DFT results

formula & space group & case & functional & remark & hole mass (harmonic mean over directions) [m_e] \\
\hline
InGaS3 & Cmc21 & +2.4% biaxial strain in the (010) plane & r2SCAN+rVV10 & doubtful & 0.801 \\